Calculated properties

Q: What does r2SCAN+rVV10 give for Ti4SnGe6TcF32 (space group Cm)?
A: The density is 3.76 g/cm³, the energy above competing phases is 71 meV/atom and the cohesive energy is 4.71 eV/atom.

Task: estimate the r2SCAN+rVV10 result for BeGaAlSbAsTe (space group P3m1).
Answer: density 4.84 g/cm³ and cohesive energy 3.54 eV/atom